DFT-PBEsol predicts that cubic NbC [Fm3̄m] (in tension along [100], other stresses relaxed) (remark: not checked against measurements; in r2SCAN an instability sets in before the peak) has an engineering tensile strain at peak stress of 15 %.
RPBE gives tetragonal TiO₂ [P4₂/mnm] (rutile-type structure, in tension along [110], other stresses relaxed) (remark: not checked against measurements; in r2SCAN an instability sets in before the peak) an engineering tensile strain at peak stress of 15 %.
DFT-r2SCAN gives cubic Al₂MgO₄ [Fd3̄m] (spinel structure, in tension along [111], other stresses relaxed) (remark: not checked against measurements) an engineering tensile strain at peak stress of 17.5 %.
rev-vdW-DF2 gives trigonal ZrS₂ [P3̄m1] (1T polytype, in tension along [0001], other stresses relaxed) (remark: not checked against measurements) an engineering tensile strain at peak stress of 11.1 %.
rev-vdW-DF2 predicts that orthorhombic P [Cmce] (black-phosphorus-type structure, axes a < c < b, in tension along [010], other stresses relaxed) (remark: not checked against measurements; in r2SCAN+rVV10 an instability sets in before the peak) has an engineering tensile strain at peak stress of 11.2 %.
RPBE gives cubic GaN [F4̄3m] (in tension along [111], other stresses relaxed) (remark: not checked against measurements) an engineering tensile strain at peak stress of 12.5 %.
RPBE gives cubic ZrC [Fm3̄m] (in tension along [111], other stresses relaxed) (remark: not checked against measurements; in r2SCAN an instability sets in before the peak) an engineering tensile strain at peak stress of 35 %.
DFT-PBEsol predicts that rhombohedral GeTe [R3m] (polar rhombohedral structure, in tension along [2-1-13], other stresses relaxed) (remark: not checked against measurements; the functionals may not fail in the same way) has an engineering tensile strain at peak stress of 15 %.
RPBE gives cubic SiC [F4̄3m] (in tension along [221], other stresses relaxed) (remark: not checked against measurements) an engineering tensile strain at peak stress of 16.2 %.
r²SCAN+rVV10 gives SnS2 [P-3m1] (1T polytype, in tension along [10-10], other stresses relaxed) (remark: not checked against measurements; in r2SCAN+rVV10 an instability sets in before the peak) an engineering tensile strain at peak stress of 17.5 %.
DFT-r2SCAN predicts that cubic AlCo [Pm3̄m] (in tension along [221], other stresses relaxed) (remark: not checked against measurements; run without spin, though a magnetic state lies lower at the highest stress; in r2SCAN an instability sets in before the peak) has an engineering tensile strain at peak stress of 25 %.
DFT-r2SCAN gives cubic ScAl₃ [Pm3̄m] (L12 structure, in tension along [210], other stresses relaxed) (remark: not checked against measurements) an engineering tensile strain at peak stress of 17.5 %.